Q: What does r2SCAN give for LiCu2Sn (P63/mmc, hexagonal)?
A: The width of the hyperbolic energy window is 0.00 eV, the chroma in the L*a*b* color space is 12, the CIE L* is 66, the CIE a* is 6, the b* is -10 and the lowest principal plasma energy is 6.00 eV.

Q: What does r2SCAN give for KBi2Te4 (P4/mmm, tetragonal)?
A: The width of the hyperbolic energy window is 1.59 eV, the chroma in the L*a*b* color space is 3, the CIE L* is 87, the CIE a* is -1, the b* is 3 and the lowest principal plasma energy is 1.56 eV.